Simulation summary

a-HfO$_{2}$ with a surface OH coverage of 6.7 per nm², tetraisopropoxohafnium adsorbed on a full inhibitor layer of aniline (bound by aniline + OH* → C6H6N* + H2O; 4.2 per nm²), 1.19 nm² cell, gas at 10 Pa / transition-state theory on HSE06-D3(BJ)//r2SCAN+rVV10 (remark: not checked against measurements; crowded by its periodic images; one patch of a glass that a learned potential made; with estimated vibrations) / log10 θ$_{eq}$ of the intact molecule at 250 °C, neglecting reactions: -6.8